Computed values

- lanthanum digermanide (Cmmm, #65): r2SCAN field gradient Vzz (La) -5.83 ×10²¹ V/m², field gradient's asymmetry (La) 0.91, quadrupole coupling size (La) 29.0 MHz, highest NQR line (La) 5.67 MHz, field gradient Vzz (Ge) -9.41 ×10²¹ V/m², field gradient's asymmetry (Ge) 0.89
- Ca1 Cl6 Fe2 (C2/m, #12): r²SCAN+U+rVV10 field gradient Vzz (Ca) 1.17 ×10²¹ V/m², field gradient's asymmetry (Ca) 0.18, quadrupole coupling size (Ca) 1.15 MHz, highest NQR line (Ca) 0.247 MHz, field gradient Vzz (Fe) 20.3 ×10²¹ V/m², field gradient's asymmetry (Fe) 0.09
- Cl5 K2 Pr1 (Pnma, #62): r²SCAN+rVV10 field gradient Vzz (K) 0.87 ×10²¹ V/m², field gradient's asymmetry (K) 0.94, quadrupole coupling size (K) 1.28 MHz, highest NQR line (K) 0.725 MHz
- MnCo5 (P4/mmm): r2SCAN field gradient Vzz (Mn) 0.64 ×10²¹ V/m², field gradient's asymmetry (Mn) 0.00, quadrupole coupling size (Mn) 5.13 MHz, highest NQR line (Mn) 1.54 MHz